DFT results

## CH5ClNO3PZn (space group P21/c)
r2SCAN+rVV10 results
electric field gradient (EFG) Vzz at chlorine nuclei: 9.76 ×10²¹ V/m²
electric field gradient asymmetry η at the chlorine nucleus: 0.14
Cl quadrupolar coupling constant CQ (absolute value): 19.3 MHz
maximum chlorine nuclear quadrupole resonance (NQR) frequency: 9.67 MHz

## U2PbSrO8 (space group R-3m)
r2SCAN meta-GGA results
electric field gradient (EFG) Vzz at strontium nuclei: -2.31 ×10²¹ V/m²
electric field gradient asymmetry η at the strontium nucleus: 0.00
Sr quadrupolar coupling constant CQ (absolute value): 17.0 MHz
maximum strontium nuclear quadrupole resonance (NQR) frequency: 2.84 MHz
electric field gradient (EFG) Vzz at lead nuclei: 0.167 ×10²¹ V/m²
electric field gradient asymmetry η at the lead nucleus: 0.00

## NiZrSc4 (space group P4/mmm)
r2SCAN meta-GGA results
electric field gradient (EFG) Vzz at zirconium nuclei: 0.61 ×10²¹ V/m²
electric field gradient asymmetry η at the zirconium nucleus: 0.00
Zr quadrupolar coupling constant CQ (absolute value): 2.61 MHz
maximum zirconium nuclear quadrupole resonance (NQR) frequency: 0.784 MHz
electric field gradient (EFG) Vzz at nickel nuclei: 1.27 ×10²¹ V/m²
electric field gradient asymmetry η at the nickel nucleus: 0.00

## SrCrF5 (space group P212121)
r2SCAN+U results
electric field gradient (EFG) Vzz at strontium nuclei: 2.13 ×10²¹ V/m²
electric field gradient asymmetry η at the strontium nucleus: 0.62
Sr quadrupolar coupling constant CQ (absolute value): 15.7 MHz
maximum strontium nuclear quadrupole resonance (NQR) frequency: 2.53 MHz
electric field gradient (EFG) Vzz at chromium nuclei: -2.96 ×10²¹ V/m²
electric field gradient asymmetry η at the chromium nucleus: 0.06

## WNa3F7 (space group Cm)
r2SCAN+U results
electric field gradient (EFG) Vzz at tungsten nuclei: 14.4 ×10²¹ V/m²
electric field gradient asymmetry η at the tungsten nucleus: 0.93

## AcCdNaBr6 (space group P-31c)
r2SCAN+rVV10 results
electric field gradient (EFG) Vzz at sodium nuclei: 0.044 ×10²¹ V/m²
electric field gradient asymmetry η at the sodium nucleus: 0.00
Na quadrupolar coupling constant CQ (absolute value): 0.111 MHz
maximum sodium nuclear quadrupole resonance (NQR) frequency: 0.055 MHz
electric field gradient (EFG) Vzz at cadmium nuclei: -0.42 ×10²¹ V/m²
electric field gradient asymmetry η at the cadmium nucleus: 0.00

## SnTaY (space group P4/nmm)
r2SCAN meta-GGA results
electric field gradient (EFG) Vzz at tin nuclei: -1.06 ×10²¹ V/m²
electric field gradient asymmetry η at the tin nucleus: 0.00

## VMoRh6 (space group P4/mmm)
r2SCAN meta-GGA results
electric field gradient (EFG) Vzz at vanadium nuclei: -0.12 ×10²¹ V/m²
electric field gradient asymmetry η at the vanadium nucleus: 0.00
V quadrupolar coupling constant CQ (absolute value): 0.149 MHz
maximum vanadium nuclear quadrupole resonance (NQR) frequency: 0.032 MHz
electric field gradient (EFG) Vzz at molybdenum nuclei: -0.06 ×10²¹ V/m²
electric field gradient asymmetry η at the molybdenum nucleus: 0.00